At the PBE level, SnSi3C4 (R3m, #160) shows an average electron effective mass of 0.31 m_0. At the PBEsol level, ZrCe3O8 (Pm-3m, #221) (remark: doubtful) shows an average electron effective mass of 6.68 m_0. At the LAK level, Ga3In3AsSb5 (Cm, #8) shows an average electron effective mass of 0.02 m_0. At the LDA level, a sheet of γ-GaSe (R3m) (3 layers) shows an average electron effective mass of 0.13 m_0. At the GLLB-SC level, zincblende gallium phosphide (F-43m, #216) shows an average electron effective mass of 0.31 m_0. When GaP (F-43m) is measured, the electron mass is 0.25 m_e (n-type, cyclotron mass, B along [100], pulsed-field cyclotron resonance). According to PBEsol, Be3B2O6 (P42/mnm, #136) has an average electron effective mass of 0.87 m_0. According to PBE, GeCO4 (P1, #1) has an average electron effective mass of 1.16 m_0. At the PBEsol level, Zn6Se3TeS2 (P2, #3) shows an average electron effective mass of 0.09 m_0. At the LDA level, SbAsS3 (Pmn21, #31) shows an average electron effective mass of 0.38 m_0. According to LDA, Na4K4O2I3Cl (Amm2, #38) has an average electron effective mass of 0.32 m_0. According to PBEsol, SnSiGe2O8 (Immm, #71) has an average electron effective mass of 0.26 m_0. According to PBE, In3Al5P4As2Sb2 (Cm, #8) has an average electron effective mass of 0.12 m_0. At the PBEsol+D3(BJ) level, an isolated sheet of MgCdCl4 (C2/m, #12) (5 ML) shows an average electron effective mass of 0.39 m_0. At the PBE level, InSc3La4O12 (P-1, #2) shows an average electron effective mass of 1.97 m_0. According to r2SCAN+D3(BJ), an isolated sheet of InTe (indium monotelluride) (R3m, #160) (2 ML) has an average electron effective mass of 0.32 m_0. At the r2SCAN+D4 level, InGaS2 (R3m) shows an average electron effective mass of 0.18 m_0.